| compound | symmetry | case | functional | remark | result |
|---|---|---|---|---|---|
| metal-insulator-metal stack of monoclinic (010) ZrO2 with (001) TiN electrodes | - | Cl on O's site (2.3 Å into the monoclinic ZrO2(010) from the electrode's outer plane; nearest its centre are Cl at 0.0 Å, Zr at 2.5 Å and Ti at 2.5 Å) in a stack | PBEsol on r2SCAN geometries | atoms' shifts narrowly missed their lab check; one small model of the interface; the stack has a lower, rebuilt form; includes a wider rearrangement of the stack; the stack's own moments are left out | defect-induced initial-state N 1s core-level shift for one atom 3.5 Å from the defect center 0.11 eV; defect-induced initial-state Zr 3d core-level shift for one atom 3.6 Å from the defect center -0.05 eV; defect-induced initial-state N 1s core-level shift for one atom 3.6 Å from the defect center 0.12 eV; defect-induced initial-state O 1s core-level shift for one atom 3.7 Å from the defect center 0.31 eV |
| Pd-Al compound Pd2Al3 | P-3m1 | freestanding 2.06-nm-thick (0001)-oriented thin film, [1-100] transport at 300 K, 20 atomic layers, two Al-terminated surfaces with an as-cut outer Al–Pd interlayer distance of 1.02 Å | r2SCAN | not checked against measurements | width-normalised ballistic conductance for a chemical potential shift of -0.2 eV 14.3 G₀/nm; width-normalised ballistic conductance for a chemical potential shift of -0.1 eV 13.7 G₀/nm; width-normalised ballistic conductance for a chemical potential shift of +0.1 eV 13.5 G₀/nm; width-normalised ballistic conductance for a chemical potential shift of +0.2 eV 13.5 G₀/nm |
| pristine Ir(111) | - | band of the rock of CH3 bonded to Si (the 3rd highest in wavenumber of 3 such; one mode per cell) at the reacting site before the step SiMe3* → SiMe2* + Me* (earlier: SiMe3(NMe2) dissociates at its bond to NMe2), 1.0 nm² surface cell | r2SCAN+rVV10 | such values missed their lab check in r2SCAN+rVV10 | wave number (harmonic) 663 cm⁻¹; harmonic frequency ω of the deuterated analog (D for H) 499 cm⁻¹ |
| HBr-covered Cu2O(111) (4.8 HBr/nm², initially bare) | - | reaction HBr(g) → HBr(surface, split or whole), 1.24 nm² supercell | HSE06//r2SCAN+rVV10 | not checked against measurements; a rebuilt layer, which a real surface needn't reach | integral reaction energy at this coverage, averaged from zero coverage -1.77 eV; average reaction energy from 2.4 per nm² to this coverage -1.61 eV |